Computed values

We ran r²SCAN+U+rVV10 on tetragonal Ca2CuO2I2 (space group P4/mnc, No. 128) and found that its ΔH_f is -1.99 eV per atom.
When Ba2Ac2GeSe2S (space group Pmma) is calculated with r²SCAN, the ΔH_f is -1.98 eV per atom.
We ran r²SCAN on trigonal KYHf2Te2O12 (space group P-3, No. 147) and found that its ΔH_f is -2.46 eV per atom.
When tetragonal Sc2SnO2 (space group I4/mmm, No. 139) is calculated with r²SCAN, the ΔH_f is -2.68 eV per atom.
When Ti5VC3 (space group C2/m) is calculated with r²SCAN, the ΔH_f is -0.70 eV per atom.
We ran r²SCAN+rVV10 on monoclinic Mg3Rh2Cu2CdSb4 (space group Pm, No. 6) and found that its ΔH_f is -0.27 eV per atom.
When TiNi2Si2 (space group I4/mmm) is calculated with r²SCAN, the ΔH_f is -0.65 eV per atom.
When rhombohedral TlNb3O6 (space group R-3, No. 148) is calculated with r²SCAN+rVV10, the ΔH_f is -2.38 eV per atom.